Calculated properties

1. reaction Ru(chd)(CO)3* → Ru(chd)(CO)2* + CO* on Ru(10-15) precovered with 5.9 O per nm², 1.69 nm² cell, chd: 1,3-cyclohexadiene: rev-vdW-DF2 (remark: the layer rearranges into a higher form than its reference, and a lower one may exist; the search may have missed a lower arrangement of the layer) length of the breaking Ru-O bond in the transition state 2.87 Å, rigid-slab imaginary frequency at the first-order saddle point, given as a positive number 88 cm⁻¹, net adsorbate charge at the transition state from Bader analysis -0.60 e, zero-point energy contribution to the forward activation barrier -0.01 eV